Simulation summary

- GeLa<sub>6</sub>Sn<sub>2</sub>Te<sub>3</sub> [C2/m]: HSE computed E<sub>g</sub> (with SOC) 0.00 eV
- Al<sub>2</sub>GdHgMg<sub>3</sub>Y<sub>2</sub> [Amm2]: r²SCAN computed E<sub>g</sub> (with SOC) 0.00 eV
- La<sub>2</sub>Ni<sub>3</sub>RhSb<sub>4</sub> [P-4m2]: r²SCAN computed E<sub>g</sub> (with SOC) 0.00 eV
- Au<sub>2</sub>InSn<sub>2</sub> [P2<sub>1</sub>/m]: r²SCAN computed E<sub>g</sub> (with SOC) 0.00 eV
- Au2InGaSe4 [I-4]: HSE computed E<sub>g</sub> (with SOC) 0.00 eV
- Ba<sub>2</sub>Bi<sub>4</sub>In<sub>2</sub>Mg [C2/m]: HSE computed E<sub>g</sub> (with SOC) 0.00 eV
- B<sub>2</sub>Ca<sub>3</sub>Pt<sub>7</sub> [R-3m]: r²SCAN computed E<sub>g</sub> (with SOC) 0.00 eV
- Ba<sub>2</sub>Ca<sub>3</sub>Pt<sub>4</sub> [P2<sub>1</sub>/c]: r²SCAN computed E<sub>g</sub> (with SOC) 0.00 eV
- IrPt<sub>3</sub>Rh<sub>4</sub> [C2/m]: r²SCAN computed E<sub>g</sub> (with SOC) 0.00 eV
- ScHf2Al3 [Imma]: r²SCAN computed E<sub>g</sub> (with SOC) 0.00 eV
- AsHgSb [R3m]: HSE computed E<sub>g</sub> (with SOC) 0.00 eV
- Au<sub>8</sub>BaNi<sub>4</sub> [I4/mmm]: r²SCAN computed E<sub>g</sub> (with SOC) 0.00 eV
- BiNbNiSe3 [P21/m]: HSE computed E<sub>g</sub> (with SOC) 0.00 eV
- Zr5Co2Au2 [Cmce]: r²SCAN computed E<sub>g</sub> (with SOC) 0.00 eV
- CaIr<sub>2</sub>La<sub>3</sub> [Ibam]: r²SCAN computed E<sub>g</sub> (with SOC) 0.00 eV
- Ag<sub>3</sub>Au<sub>2</sub> [Immm]: r²SCAN computed E<sub>g</sub> (with SOC) 0.00 eV
- InSe<sub>2</sub>Tl<sub>3</sub> [C2/m]: HSE computed E<sub>g</sub> (with SOC) 0.00 eV
- YTeSe [Immm]: HSE computed E<sub>g</sub> (with SOC) 0.00 eV
- AsAuYb [P6<sub>3</sub>/mmc]: r²SCAN computed E<sub>g</sub> (with SOC) 0.00 eV
- Al<sub>3</sub>Pt<sub>4</sub>SnSr<sub>2</sub> [P-4m2]: r²SCAN computed E<sub>g</sub> (with SOC) 0.00 eV
- W2N3 [Cm]: HSE computed E<sub>g</sub> (with SOC) 0.00 eV
- Ge<sub>2</sub>InMgY [P3m1]: HSE computed E<sub>g</sub> (with SOC) 0.00 eV
- Al<sub>2</sub>GaIr<sub>2</sub>NiZr<sub>3</sub> [Amm2]: r²SCAN computed E<sub>g</sub> (with SOC) 0.00 eV
- BiInSe<sub>2</sub> [C2/m]: HSE computed E<sub>g</sub> (with SOC) 0.00 eV